Crystal; System; Functional; Remark; E_‡ relative to the neutral passivated site and a separate hole at the Si VBM [eV]; E_final (ref. neutral passivated site + h⁺ at the Si VBM) [eV]
threefold-coordinated Si with two O and one Si neighbours and an unpaired dangling bond, near the SiO2/Si(111) interface; 1.4 Å into the amorphous SiO2 from interface 1, total charge +1, reaction: Si-H → bare Si + H in a nearby bond; HISS; "one path at one site in one model; the same calculation in HSE06 missed its lab check"; 2.91; 2.30